First-principles data

Task: estimate the r²SCAN result for Be2(PO4)F (space group P1).
Answer: cell volume per atom 10 Å3/atom

Q: What does r2SCAN+U give for kieserite-type CoSeO4·H2O?
A: The cell volume per atom is 11 Å3/atom.

Task: estimate the r²SCAN result for trigonal lithium hexafluorosilicate (space group P-31m, trigonal).
Answer: cell volume per atom 9 Å3/atom

Task: estimate the HSE result for hexagonal cesium magnesium bromide (space group P63/mmc, hexagonal).
Answer: cell volume per atom 34 Å3/atom